DFT results

## Mn3Sn [Pm-3n], on the lattice of V3Sn
DFT-HSE06 results
theoretical band gap: 0.0 eV
lab value: unstrained Mn3Sn (P63/mmc): band gap 0 eV (a metal, no gap)

## BaSrTl2I6 [R3]
DFT-r2SCAN results
theoretical band gap: 3.9 eV